When the (001) CsGaS2-mC16 surface in No. 15 (11.0 Å thick) is calculated with revPBE+D3(BJ), the IP is 5.19 eV.